DFT results

compound & symmetry & method & PBEsol gap of the bands other than f, at the valence in the Hubbard-I limit [eV] \\
\hline
orthorhombic GdNiSi$_{3}$ & No. 65 & GGA-PBEsol & 0.0 \\